Simulation summary

With LAK on r2SCAN geometries, we obtain for a Ga atom (bonded to 4 O at 1.78 to 1.89 Å) in glassy Ga<sub>2</sub>O<sub>3</sub> (sample 1, generated by quenching, no defect introduced) (remark: such values missed their lab check; a learned potential made the glass) a ⁷¹Ga C_Q of -23.9 MHz.

Calculations on a Zn atom (bonded to 4 O at 1.89 to 2.06 Å) in amorphous In-Ga-Zn oxide (In:Ga:Zn = 3:1:2) (defect-free, quenched sample 6) with r2SCAN (remark: such values missed their lab check; a learned potential made the glass; the sign means little, as η is near 1) yield a C_Q (e²qQ/h) of ⁶⁷Zn of 19.4 MHz and a quadrupolar asymmetry parameter η<sub>Q</sub> of 0.97.

Calculations on the gas-phase dissociative ionization e⁻ + C6H5Cl → Ph + Cl⁺ + 2 e⁻ (parent molecule: chlorobenzene) with CCSD(T)//ωB97X-D3(BJ) yield a thermodynamic threshold (T = 0 K) of 17.02 eV.

With RPBE, we obtain for L12 Zr<sub>3</sub>Al (remark: not checked against measurements) a ρ₀ × λ, isotropic constant electron mean free path of 14.9 ×10⁻¹⁶ Ω m².

Calculations on the gas-phase reaction Ge(OEt)4 + NH3 → Ge(NH2)(OEt)3 + EtOH with ωB97M(2)//PBE0-D3(BJ) (remark: not checked against measurements; the barrier from the reactants' complex may be much higher) yield an enthalpy of activation, ΔH‡, at T = 298 K for a single step, with separated reactants as the zero of enthalpy of 75.7 kJ/mol.

Calculations on missing O atom with 2 F atoms added, near the boundary of amorphous HfO<sub>2</sub> on amorphous InGa<sub>3</sub>Zn<sub>2</sub>O<sub>8</sub> (1.0 Å from interface 1 on the amorphous HfO<sub>2</sub> side) with HSE06 (remark: one site in one model; this method missed its lab check) yield a defect level (+2/0) above E<sub>V</sub> of a-InGa<sub>3</sub>Zn<sub>2</sub>O<sub>8</sub> of 1.04 eV.

With r2SCAN, we obtain for a Cu interstitial in aluminum arsenide (net charge +1 e) a Cu self-force constant (same in all directions) of 2.4 eV/Å².

Calculations on SiH3SiHSiH3 adsorbed on Si-terminated ZrSi2(021) (axes c < a < b) with rev-vdW-DF2 yield a shortest bond from adsorbate Si to surface Si of 2.33 Å, a nearest surface Zr distance from adsorbate Si of 2.94 Å, a nearest surface Zr distance from adsorbate H of 2.08 Å, a longest Si-H bond length in the adsorbate of 1.57 Å and a longest Si–Si bond in the adsorbed species of 2.37 Å.